Computed values

1. Zn substituting for Ir at the Σ5 (310)[001] symmetric tilt grain boundary in CsCl-type IrAl, substituting on the most compressed Ir site, one solute atom per 0.85 nm²: r2SCAN (remark: not checked against measurements) E_seg vs. substitutional solute in bulk IrAl (E_seg < 0: segregation favored) -0.10 eV
2. Cu_Ir substitutional defect at the coincidence-site interface of IrAl(110) and Ta-terminated WC-structured TaN(0001), solute coverage 1 atom per 1.14 nm², 9:16 coincidence cell, 5.9° rotation, TaN strained -0.4% and -4.2%: PBEsol (remark: not checked against measurements; an idealized interface, with no sites tried inside the TaN) minimum segregation energy over all sites, relative to a substitutional site in bulk IrAl (negative if bound) 0.07 eV